Formula; Space group; System; Functional; Remark; Result
AuAgIn2Sn6; C2; on the lattice of AuCuIn2Sn6; GGA-PBE; doubtful; density of states within about 0.2 eV of the Fermi level 0.428 states/eV per atom
orthorhombic CoAgSnSb; No. 31; -; DFT-LDA; -; "density of states within about 0.2 eV of the Fermi level 0.681 states/eV per atom; spin polarisation near the Fermi level -8.20 %; largest spin moment on one atom 0.121 μB"
rhombohedral In4PAsSb2; No. 160; (0001) biaxial strain, ε = +1%; GGA-PBEsol; doubtful; density of states within about 0.2 eV of the Fermi level 0.048 states/eV per atom
tetragonal YCoPb5; No. 123; -; GGA-PBEsol; -; "density of states within about 0.2 eV of the Fermi level 0.631 states/eV per atom; spin polarisation near the Fermi level -28.81 %; largest spin moment on one atom 1.058 μB"
ZrSnTe4; P-3m1; -; vdW-DF-cx; -; density of states within about 0.2 eV of the Fermi level 0.330 states/eV per atom
AuTlGe; P63mc; -; GGA-PBE; -; density of states within about 0.2 eV of the Fermi level 0.436 states/eV per atom
MgCu2; Fd-3m; -; GGA-PBE; -; density of states within about 0.2 eV of the Fermi level 0.416 states/eV per atom
hexagonal ZrMoSe4; No. 187; -; DFT-LDA; doubtful; density of states within about 0.2 eV of the Fermi level 0.219 states/eV per atom